{"formula": "MgInCoCl6", "sg": "P312, No. 149", "xc": "MACE-MPA-0 (machine-learned potential)", "average volume per atom [A^3/atom]": 25.4}
{"formula": "CsHg", "sg": "Pm-3m, No. 221", "xc": "r²SCAN", "remark": "doubtful", "ΔE relative to P-1 [meV/atom]": 55.63}
{"formula": "Mn2MoN", "sg": "R-3m, No. 166", "xc": "LDA", "remark": "not the ground state; doubtful: it includes the strain energy of another functional's geometry", "formation energy per atom [eV atom⁻¹]": -0.24}
{"formula": "MnTiF6", "sg": "Fm-3m, No. 225", "xc": "PBEsol", "net magnetization [μB per atom]": 0.62}